Computed values

| Formula | Symmetry | Case | Functional | E_surf [J/m²] |
|---|---|---|---|---|
| Ti6Ge2C | P-3m1 | (01-14) surface plane | r2SCAN | 1.85 |
| SrGa2Si2O8 | Pnma | (100) surface plane | r2SCAN | 1.00 |